{"formula": "octafluorocyclobutane adsorbed on bare β-Ga2O3(010)", "case": "0.73 intact molecules per nm²", "xc": "r2SCAN+rVV10", "remark": "the surface is metastable, as it has a lower form", "shortest bond from adsorbate F to surface Ga [Å]": 2.31, "largest change in C-F bond length on adsorption [Å]": -0.018}
{"formula": "HF adsorbed on the clean GaP(110) surface", "case": "0.80 intact molecules per nm²", "xc": "r2SCAN+rVV10", "shortest bond from adsorbate F to surface Ga [Å]": 2.25, "largest change in F-H bond length on adsorption [Å]": 0.055}